According to r2SCAN+rVV10//rev-vdW-DF2, ZrF3 adsorbed on Al-terminated D023-ZrAl3(110) (remark: the same calculation in rev-vdW-DF2 missed its lab check) has an adsorbate binding energy (negative = attractive) of -2.97 eV and an E_form (ref. Zr(s), HF(g), H2(g)) of -6.42 eV.